Computed values

With DFT-r2SCAN, we obtain for a neutral gold-on-copper antisite (Au_Cu) in cubic RhAuCuZn (F-43m) (32-atom cell, from the pure elements) a formation energy E_f of 0.70 eV.
With SevenNet-l3i5 (machine-learned potential), we obtain for the (110) surface of MgRu2Al3 (P4/mmm) (8.7 Å film) a surface formation energy of 1.59 J/m².
With DFT-r2SCAN, we obtain for LaRuCo2 (R3m) a D(E) averaged from about 0.4 eV below to about 0.4 eV above E_F of 0.807 states/eV per atom, a spin polarization around the Fermi energy of -28.32 % and a highest spin magnetic moment among all atomic sites of 1.469 Bohr magnetons.
With r2SCAN+D3(BJ), we obtain for orthorhombic MgPtPdAg (Pmmm) a D(E) averaged from about 0.4 eV below to about 0.4 eV above E_F of 0.356 states/eV per atom.
With MVS, we obtain for a tetragonal BaFe2Se4(100) slab (I4/m) (7.7 Å film) a D(E) averaged from about 0.2 eV below to about 0.2 eV above E_F of 0.587 states/eV per atom, a spin polarization around the Fermi energy of 38.23 % and a highest spin magnetic moment among all atomic sites of 3.389 Bohr magnetons.
With optB88-vdW, we obtain for the (11-20) surface of Zr2NbCN2 (P-3m1) (9.6 Å film) (remark: doubtful: it includes the strain energy of another functional's geometry) a surface formation energy of 2.86 J/m².
Calculations on a rhombohedral Pb4SSe2Te(11-20) slab (R3m) (4.3 Å film) with DFT-HSE06 yield a calculated smallest direct gap of 2.170 eV.
Calculations on a neutral vacant gallium site (Va_Ga) (6-fold site) in rhombohedral MgZnGa4O8 (R3m) (56-atom cell) with DFT-PBEsol yield a net spin magnetization integrated over the cell of 3 Bohr magnetons and a highest spin magnetic moment among all atomic sites of 0.468 Bohr magnetons.